DFT results

formula, space group, functional, hole eff. mass (directional harmonic avg.) [m_e]
orthorhombic H1 In1 O2, Pmn2_1, r²SCAN, 1.120